Simulation summary

formula	case	theory	remark	result
a Si dangling bond (backed by three O) with added Cl near the interface of SiO2 on Si(001)	3.1 Å into the amorphous SiO2 from interface 1	HSE	one site in one model; the site was built around H, so may be tight; a lower structure may be missing; not checked against measurements	binding energy (positive if bound) relative to a free Cl atom (charge 0 before and after) 4.99 eV; binding energy (positive if bound) relative to a free Cl atom (Fermi level at the VBM of Si) 4.74 eV; binding energy (positive if bound) relative to a free Cl atom (Fermi level at mid-gap of Si) 4.99 eV; binding energy (positive if bound) relative to a free Cl atom (Fermi level at the CBM of Si) 4.99 eV
Cl-decorated O vacancy near the interface of amorphous SiO$_2$ on amorphous InGaZnO$_4$ (interface model 2)	depth in a-InGaZnO$_4$ = 3.2 Å, relative to interface 1	r²SCAN	one site in one model; not checked against measurements	binding energy (positive if bound) relative to a free Cl atom (charge +1 before and after) 4.12 eV; binding energy (positive if bound) relative to a free Cl atom (Fermi level at the CBM of amorphous InGaZnO4) 3.72 eV
Si dangling bond (backed by two N and one O) with added Cl near the interface of SiO2 on Si3N4	depth in a-Si$_3$N$_4$ = 0.7 Å, relative to interface 2	HISS	one site in one model; the site was built around H, so may be tight; a lower structure may be missing; not checked against measurements	binding energy (positive if bound) relative to a free Cl atom (charge 0 before and after) 4.13 eV; binding energy (positive if bound) relative to a free Cl atom (Fermi level at mid-gap of amorphous Si3N4) 4.13 eV; binding energy (positive if bound) relative to a free Cl atom (Fermi level at the CBM of amorphous Si3N4) 1.88 eV
As dangling bond (backed by two Ga) with added Cl near the interface of Al2O3 on As-terminated GaAs(001)	d = 0.7 Å into GaAs, interface 1: upper As-term. GaAs(001)/Al$_2$O$_3$	HSE	one site in one model; the site was built around H, so may be tight; a lower structure may be missing; the passivant doesn't stay bonded at the defect; the defect moves or rebonds away from this site; not checked against measurements	binding energy (positive if bound) relative to a free Cl atom (charge 0 before and after) 3.84 eV; binding energy (positive if bound) relative to a free Cl atom (Fermi level at the VBM of GaAs) 2.78 eV; binding energy (positive if bound) relative to a free Cl atom (Fermi level at mid-gap of GaAs) 3.41 eV; binding energy (positive if bound) relative to a free Cl atom (Fermi level at the CBM of GaAs) 3.26 eV
an O vacancy with added Cl near the interface of amorphous HfO2 on amorphous InGa3Zn2O8	0.7 Å into the amorphous InGa3Zn2O8 from interface 1	HSE	one site in one model; a nearby site is lower; a lower state of another sort isn't counted; a lower structure may be missing; not checked against measurements	binding energy (positive if bound) relative to a free Cl atom (Fermi level at the VBM of amorphous InGa3Zn2O8) -0.26 eV; binding energy (positive if bound) relative to a free Cl atom (Fermi level at mid-gap of amorphous InGa3Zn2O8) 1.17 eV; binding energy (positive if bound) relative to a free Cl atom (Fermi level at the CBM of amorphous InGa3Zn2O8) 2.61 eV
O vacancy with added Cl near the amorphous Al$_2$O$_3$/amorphous InGaZnO$_4$ interface	depth in a-Al$_2$O$_3$ = 2.0 Å, relative to interface 1	HSE	one site in one model; a lower structure may be missing; not checked against measurements	binding energy (positive if bound) relative to a free Cl atom (Fermi level at the VBM of amorphous InGaZnO4) 0.57 eV; binding energy (positive if bound) relative to a free Cl atom (Fermi level at mid-gap of amorphous InGaZnO4) 1.88 eV; binding energy (positive if bound) relative to a free Cl atom (Fermi level at the CBM of amorphous InGaZnO4) 3.20 eV
•Si≡O3 center with Cl added close to the SiO$_2$/4H-SiC{0001} interface	depth 4.6 Å in a-SiO$_2$ from interface 1, on Si-face 4H-SiC (0001)	HSE	one site in one model; the site was built around H, so may be tight; a lower structure may be missing; not checked against measurements	binding energy (positive if bound) relative to a free Cl atom (charge 0 before and after) 4.64 eV; binding energy (positive if bound) relative to a free Cl atom (Fermi level at the VBM of 4H-SiC) 2.58 eV; binding energy (positive if bound) relative to a free Cl atom (Fermi level at mid-gap of 4H-SiC) 4.14 eV; binding energy (positive if bound) relative to a free Cl atom (Fermi level at the CBM of 4H-SiC) 4.61 eV